First-principles data

formula  symmetry  case  theory  remark  result
Ca<sub>3</sub>FeRuO<sub>8</sub>  R3m  -  DFT-PBEsol  -  total magnetic moment per atom 0.30 Bohr magnetons per atom
MnLi<sub>4</sub>Au  Cmmm  -  DFT-PBEsol  not the ground state  heat of formation -0.03 eV atom⁻¹
SnGe<sub>5</sub>SeTe<sub>5</sub>  Cm  -  PET-OMat-S (machine-learned potential)  -  arithmetic mean of the Voigt and Reuss shear moduli 18.35 GPa; Hill Young's modulus E<sub>H</sub> 45.81 GPa; ν<sub>H</sub> 0.248; v<sub>L</sub> (polycrystal) 3.071 km s⁻¹; speed of sound (shear waves, polycrystal) 1.778 km s⁻¹; θ<sub>D</sub> from elastic constants 192.2 K
ordered Sn<sub>1.5</sub>Si<sub>1.5</sub>N<sub>4</sub>  C2  +1.5% uniaxial strain parallel to [001]  hybrid DFT (HSE06)  -  largest Si–ligand distance in the first coordination shell 1.804 angstrom; mean lateral strain ε<sub>lat</sub> -0.547 %
B<sub>2</sub>PAs  P3m1  biaxially strained by +2.4% in the (0001) plane  SCAN  -  atomic volume 13.2 Å³/atom
C<sub>6</sub>H<sub>11</sub>AuCl<sub>2</sub>S<sub>3</sub>  P2<sub>1</sub>2<sub>1</sub>2<sub>1</sub>  ε = +2% along [001], all other strain components zero  r²SCAN+D3(BJ)-ATM  -  theoretical minimum direct energy gap 3.637 eV
Na3LiSe4  Amm2  -  hybrid DFT (HSE06)  -  theoretical energy band gap 2.33 eV
bromoform (CHBr3)  P63  at 2 GPa  HSE06+D3  -  effective mass of electrons 1.05 m₀
Sr<sub>2</sub>InBi<sub>5</sub>  I4/mmm  initial structure: I4/mmm  PET-MAD-S 1.6 (machine-learned potential)  -  heat of formation -0.50 eV atom⁻¹
TlPtBiO<sub>6</sub>  P312  biaxially strained by +0.8% in the (10-10) plane  DFT-PBEsol  -  atomic volume 13.4 Å³/atom
Y5Te7  C2/m  -  r²SCAN+D3(BJ)  -  density of electronic states g(E) within roughly 0.4 eV on either side of the Fermi level 0.278 states/eV per atom
CuAl<sub>8</sub>  I4/mmm  biaxially strained by +2% in the (001) plane  r²SCAN+rVV10  -  density of electronic states g(E) within roughly 0.2 eV on either side of the Fermi level 0.315 states/eV per atom; direction-averaged in-plane stress σ<sub>ip</sub> (positive for tension) 3.662 GPa
Ni<sub>3</sub>Fe<sub>3</sub>Cu<sub>2</sub>  Cmmm  -  DFT (LDA)  -  total magnetic moment per atom 1.21 Bohr magnetons per atom
SrCaRuH<sub>6</sub>  F-43m  -  MACE-MPA-0 (machine-learned potential)  -  heat of formation -0.65 eV atom⁻¹
orthorhombic IrSi  -  +4.5% uniaxial strain parallel to [010]  N12-SX  -  density of electronic states g(E) within roughly 0.2 eV on either side of the Fermi level 0.394 states/eV per atom
MgAl<sub>10</sub>O<sub>16</sub>  R3m  +1.6% uniaxial strain parallel to [1-100]  GW (G₀W₀@r²SCAN)  -  theoretical energy band gap 7.49 eV
PbB<sub>2</sub>O<sub>4</sub>  Cccm  -  DD-r²SCANH  -  theoretical minimum direct energy gap 4.546 eV; median optical transition energy E<sub>med</sub> 10.85 eV
ordered In<sub>0.5</sub>Ga<sub>0.5</sub>P<sub>0.25</sub>Sb<sub>0.75</sub>  P3m1  at p = 2 GPa  OFR2  -  atomic volume 28.1 Å³/atom
ordered AgAl<sub>0.5</sub>Ga<sub>0.5</sub>O<sub>2</sub>  P2/m  -  SevenNet-0 (machine-learned potential)  -  lowest ω<sub>opt</sub>(Γ) (< 0 if imaginary) 78.52 cm-1
CaSnCl4  C2/m  -  RS-DDH  -  theoretical energy band gap 4.68 eV
LaNiSi  I41md  on the lattice of SmNiSi  DFT (r2SCAN)  -  density of electronic states g(E) within roughly 0.2 eV on either side of the Fermi level 0.717 states/eV per atom
Pb<sub>2</sub>HgO<sub>2</sub>Cl<sub>2</sub>  C2/m  -  DFT (r2SCAN)  -  hole eff. mass (directional harmonic avg.) 1.037 m₀
ordered Zn<sub>4</sub>Al<sub>0.5</sub>Ga<sub>0.5</sub>  C2/m  biaxially strained by -1.5% in the (001) plane  WC  -  density of electronic states g(E) within roughly 0.2 eV on either side of the Fermi level 0.301 states/eV per atom
MoW<sub>2</sub>Se<sub>3</sub>Te<sub>3</sub>  P3m1  at p = 1 GPa  r²SCAN-L  -  theoretical energy band gap 0.00 eV
Mg4ZnCdO6  C2  +2% uniaxial strain along [010]  PET-MAD-S 1.6 (machine-learned potential)  -  atomic volume 10.2 Å³/atom
Ni2Sn3  P-3m1  -  MACE-MPA-0 (machine-learned potential)  -  lowest ω<sub>opt</sub>(Γ) (< 0 if imaginary) 56.18 cm-1
C<sub>26</sub>H<sub>18</sub>Se<sub>2</sub>  P-1  at p = 0.5 GPa  HSE06+D3(BJ)  -  theoretical minimum direct energy gap 2.657 eV
Pb2Hg2SeTe3  P-4m2  -  WC  doubtful  effective mass of electrons 0.92 m₀
Na<sub>4</sub>HgP<sub>2</sub>  R-3m  -0.75% uniaxial strain parallel to [0001]  DFT (r2SCAN)  -  effective mass of electrons 0.90 m₀
C9H7N5  P-1  at 1.5 GPa  mTASK  -  theoretical energy band gap 4.54 eV
Pd2NiSb4  R-3m  -  DFT-PBEsol  -  heat of formation -0.27 eV atom⁻¹
NaF<sub>5</sub>  I4<sub>1</sub>/amd  at p = 5 GPa  evGW0@PBEsol  -  theoretical minimum direct energy gap 2.001 eV; median optical transition energy E<sub>med</sub> 2.336 eV